First-principles data

Calculations on MoTa2Ti (#71) with HISS+SOC yield a computed band gap of 0.00 eV.

With B3PW91, we obtain for Rb3TeF (Pm-3m) a bulk modulus of 18 GPa.

Calculations on Pd7CuAu (Cm) with hybrid DFT (HSE06) yield a formation energy of -0.09 eV per atom.

Calculations on Bi(Sb) in A15 V3Sb (#223) (substitution level 1/8) with DFT (r2SCAN) yield a density of states within about 0.4 eV of the Fermi level of 0.680 states/eV per atom.

With DFT (LDA), we obtain for neutral V(Sn) in ordered Sn0.125Ge0.125Si0.75 (#25) (32 atoms per supercell) a largest spin moment on one atom of 0.002 μB.

With hybrid DFT (HSE06), we obtain for Rb2PdH2 (I4/mmm) a computed band gap of 1.76 eV.

With vdW-DF2, we obtain for Pd(Pt) (site 3 of 4) in Zn2Pt9Hf (#123) (substitution level 1/18) a substitution energy of 0.02 eV.

Calculations on a sheet of TaWS3Te (Cm) (1 layer) with mBEEF (remark: doubtful: it includes the strain energy of another functional's geometry) yield a formation energy of -0.69 eV per atom.